formula & space group & method & permittivity at 633 nm (ε1) & permittivity at 633 nm (ε2) \\
\hline
Al9CaIr2 & P6/mmm, #191 & DFT-r2SCAN & 20 & 26 \\
Mn2Rh6B & Fm-3m & DFT-r2SCAN & -11 & 19 \\
La4Ni3Au & Pmm2 & DFT-r2SCAN & -2.0 & 20 \\
BaIn6Pd4 & P-6m2, #187 & DFT-r2SCAN & -13 & 14 \\
La2Ni4Sn3Zn & P-4m2, #115 & DFT-r2SCAN & -3.0 & 13 \\
HfNbOSc2 & P4/mmm, #123 & DFT-r2SCAN & -2.0 & 22 \\
Ag4Ba2GaIn3 & P-4m2, #115 & DFT-r2SCAN & -13 & 13 \\
Ag2InTeSe4 & I-4m2 & DFT-r2SCAN & 4.8 & 15 \\
IrPd3Sc2Si4 & P-4m2, #115 & DFT-r2SCAN & 3.8 & 20 \\
AgGa5Zn4 & C2/m, #12 & DFT-r2SCAN & -36 & 24 \\
USiSe & I4/mmm & DFT-r2SCAN & 5.9 & 13 \\
EuMn2Sb2 & P-3m1, #164 & r²SCAN+rVV10 & 12 & 9.3 \\
MgPd4Sn & C2/m, #12 & DFT-r2SCAN & -7.3 & 11 \\
C3MoSc2 & Pbam, #55 & DFT-r2SCAN & 1.8 & 13 \\
AuBa2Sn2Zn & P-6m2, #187 & DFT-r2SCAN & -2.8 & 16 \\
CsCl-type yttrium antimonide & Pm-3m, #221 & r²SCAN+rVV10 & 8.9 & 8.3 \\
zirconium tritelluride & Cmcm, #63 & r²SCAN+rVV10 & 4.7 & 8.2 \\
LiPd6Bi & P4/mmm & DFT-r2SCAN & -7.9 & 26 \\
Ni3Pt2Sc4 & C2/m, #12 & DFT-r2SCAN & 0.07 & 15 \\
BaAg7Zn5 & Imm2 & DFT-r2SCAN & -18 & 13 \\
In3Pd4Sc2 & P-3m1, #164 & DFT-r2SCAN & -2.0 & 11 \\
Al4Ba & I4/mmm, #139 & DFT-r2SCAN & 5.1 & 34 \\
quaternary Heusler CoFeGeMn & - & DFT-r2SCAN & 4.5 & 20 \\
Ti4CuAlC2 & P-6m2 & DFT-r2SCAN & 4.3 & 13 \\
Al12NbZr3 & P4mm, #99 & DFT-r2SCAN & 4.9 & 29 \\
BaBr3 & P21/m & r²SCAN+rVV10 & -0.04 & 0.29 \\
Pt9ZnGa2 & P4/mmm & DFT-r2SCAN & 13 & 35 \\
PtRhTe2 & Amm2, #38 & DFT-r2SCAN & 2.5 & 17 \\
La2YSnC & P4/mmm & DFT-r2SCAN & 7.0 & 14 \\
MoVW2 & Fm-3m, #225 & DFT-r2SCAN & 0.67 & 26 \\
Y3Rh9Sn3Si2 & P-62m & DFT-r2SCAN & 0.78 & 20 \\
CaIn(BO3)2 & R-3 & DFT-r2SCAN & 2.1 & 1.2 \\